1. amorphous InGaZnO4, O atom (bonded to 1 Ga and 2 Zn; 3.00 Å from the defect) at an O vacancy holding one H (charge +1; as H on metal; the missing O was bonded to 1 In, 1 Ga and 1 Zn; nearest metals Ga at 1.8 Å, Zn at 2.1 Å, In at 2.4 Å, Zn at 3.0 Å and Ga at 3.5 Å): HSE06 on r²SCAN geometries (remark: such values missed their lab check; a learned potential made the glass; includes a lasting rearrangement of the glass) nuclear quadrupole coupling constant C_Q of ¹⁷O 4.86 MHz